transition-state theory on optB88-vdW//r2SCAN+rVV10 (no better than guessing on published processes) run on bare Ru(0001) versus methylated amorphous SiO2 (SiOCH model) with 2.8 Si-CH3 per nm² and 1.4 OH per nm², initial uptake of tricarbonyl(trimethylenemethane)ruthenium after the inhibitor 3-hexyne (100 Pa; a full layer wherever it stays), precursor at 10 Pa (remark: r2SCAN+rVV10 missed its lab check on sticking probabilities; first steps on ideal surfaces, not a film's selectivity; one patch of a glass that a learned potential made; the slab may have a lower form; this approach missed its lab check on selectivity; uptake on Ru(0001) is rough; uptake on SiOCH may be too low) finished: log10(R_Ru(0001)/R_SiOCH) for uptake at 150 °C = -13.7